Calculated properties

formula  case  functional  remark  total electron ionization cross section at 70 eV [Å²]  total electron ionization cross section at 100 eV [Å²]  total electron ionization cross section at 200 eV [Å²]  total electron ionization cross section at 500 eV [Å²]  total electron ionization cross section at 1000 eV [Å²]
gaseous AuCl(PMe3)  name: chloro(trimethylphosphine)gold  binary-encounter-Bethe (BEB) theory on G0W0 levels//ωB97X-D3(BJ)  not checked against measurements  23.7  22.8  17.9  10.4  6.30
gaseous Si(OH)2(OEt)  name: ethoxodihydroxosilicon  binary-encounter-Bethe (BEB) theory on G0W0 levels//ωB97X-D3(BJ)  not checked against measurements  14.3  14.3  11.7  7.05  4.31